compound & method & remark & result \\
\hline
P63/mmc PtSn(10-10) on P4/mbm YB4(100) & r²SCAN+rVV10 & - & ideal work of separation 2.05 J/m2; shortest interatomic distance across the interface 2.19 Å; work function of the film minus that of the substrate 0.815 eV \\
orthorhombic GeSe(001)/zinc-blende BN(110) interface & r²SCAN+rVV10 & - & ideal work of separation 0.437 J/m2; shortest interatomic distance across the interface 2.23 Å; interface dipole (ID) -0.646 eV \\
body-centered cubic Li(100)/orthorhombic Cu$_{3}$Sn(001) interface & r²SCAN+rVV10 & - & ideal work of separation 1.69 J/m2; shortest interatomic distance across the interface 2.38 Å; work function of the film minus that of the substrate -1.52 eV \\
P-3m1 SrMg2N2(0001) on P63/mmc YSF(0001) & r²SCAN+rVV10 & - & ideal work of separation 0.995 J/m2; shortest interatomic distance across the interface 1.94 Å; interface dipole (ID) -2.43 eV \\
Fm-3m Al(110) on Pnma ZrGe(001) & r²SCAN+rVV10 & - & ideal work of separation 1.87 J/m2; shortest interatomic distance across the interface 2.40 Å; work function of the film minus that of the substrate 0.340 eV \\
cubic antiperovskite K$_{3}$OI(100)/cubic GaAs(110) interface & r²SCAN+rVV10 & - & ideal work of separation 0.749 J/m2; shortest interatomic distance across the interface 1.77 Å; interface dipole (ID) -2.11 eV \\
F-43m GaAs(110) on P-4m2 AlGaAs2(100) [zincblende (110)] & r²SCAN+rVV10 & - & ideal work of separation 1.86 J/m2; shortest interatomic distance across the interface 2.45 Å; interface dipole (ID) 0.0539 eV \\
body-centered cubic Na(110)/β-Ta$_{2}$N(10$\bar{1}$0) interface, lattice match 4 & r²SCAN+rVV10 & - & ideal work of separation 1.45 J/m2; shortest interatomic distance across the interface 2.41 Å; work function of the film minus that of the substrate -1.29 eV \\
cubic BaO(100)/tetragonal ZnGeP$_{2}$(100) interface & r²SCAN+rVV10 & - & ideal work of separation 1.04 J/m2; shortest interatomic distance across the interface 1.84 Å; interface dipole (ID) -2.82 eV \\
pyrite-type PdSb$_{2}$(100)/rhombohedral NaInSe$_{2}$(10$\bar{1}$4) interface & r²SCAN+rVV10 & this method failed a lab check: work of separation & ideal work of separation 0.414 J/m2 \\
hexagonal Mg(10$\bar{1}$1)/tetragonal Hf$_{3}$Si$_{2}$(110) interface & r²SCAN+rVV10 & - & ideal work of separation 2.64 J/m2; shortest interatomic distance across the interface 2.92 Å; work function of the film minus that of the substrate -0.285 eV \\
orthorhombic Ru$_{5}$Si$_{3}$(100)/B2 LiTl(111) interface & r²SCAN+rVV10 & - & ideal work of separation 2.52 J/m2; shortest interatomic distance across the interface 2.60 Å; work function of the film minus that of the substrate 0.796 eV \\
Fm-3m SrO(100) on I-42d CuBS2(101) & r²SCAN+rVV10 & - & ideal work of separation 0.943 J/m2; shortest interatomic distance across the interface 1.91 Å; interface dipole (ID) -1.99 eV \\
orthorhombic FeSi$_{2}$(110)/tetragonal SrS$_{2}$(100) interface & r²SCAN+rVV10 & - & ideal work of separation 1.44 J/m2; shortest interatomic distance across the interface 2.11 Å; interface dipole (ID) 1.01 eV \\
orthorhombic Ba$_{2}$ZnAs$_{2}$(010)/cubic BP(110) interface & r²SCAN+rVV10 & - & ideal work of separation 0.702 J/m2; shortest interatomic distance across the interface 3.25 Å; interface dipole (ID) -2.23 eV \\
cubic MgSe(100)/cubic Ge(110) interface, lattice match 4 & r²SCAN+rVV10 & - & ideal work of separation 0.479 J/m2; shortest interatomic distance across the interface 2.51 Å; interface dipole (ID) -1.39 eV \\
rhombohedral RbLuO$_{2}$(10$\bar{1}$4)/cubic CdSe(110) interface & r²SCAN+rVV10 & - & ideal work of separation 0.555 J/m2; shortest interatomic distance across the interface 2.19 Å; interface dipole (ID) -2.35 eV \\
hexagonal Ti$_{2}$InN(0001)/rhombohedral Bi$_{2}$Se$_{3}$(0001) interface, lattice match 2 & r²SCAN+rVV10 & this method failed a lab check: work of separation & ideal work of separation 2.89 J/m2 \\
quartz-type AlAsO$_{4}$(0001)/trigonal La$_{2}$O$_{3}$(0001) interface & r²SCAN+rVV10 & - & ideal work of separation 1.67 J/m2; shortest interatomic distance across the interface 1.68 Å; interface dipole (ID) 1.57 eV \\
I4/mcm Ta5Si3(101) on I4/mcm W5Si3(101) & r²SCAN+rVV10 & - & ideal work of separation 5.98 J/m2; shortest interatomic distance across the interface 2.52 Å; work function of the film minus that of the substrate -0.695 eV \\
tetragonal ZrAl$_{3}$(001)/body-centered cubic W(110) interface, lattice match 2 & r²SCAN+rVV10 & - & ideal work of separation 4.32 J/m2; shortest interatomic distance across the interface 2.56 Å; work function of the film minus that of the substrate -0.746 eV \\
α-GaF$_{3}$(01$\bar{1}$2)/tetragonal SrO$_{2}$(001) interface & r²SCAN+rVV10 & - & ideal work of separation 0.377 J/m2; shortest interatomic distance across the interface 2.52 Å; interface dipole (ID) 0.612 eV \\
monoclinic Bi$_{2}$Se$_{3}$O$_{10}$(100)/cubic PbF$_{2}$(111) interface & r²SCAN+rVV10 & - & ideal work of separation 0.357 J/m2; shortest interatomic distance across the interface 2.05 Å; interface dipole (ID) 1.02 eV \\
orthorhombic PbO(100)/tetragonal AgInSe$_{2}$(101) interface & r²SCAN+rVV10 & - & ideal work of separation 0.260 J/m2; shortest interatomic distance across the interface 3.02 Å; interface dipole (ID) -0.382 eV \\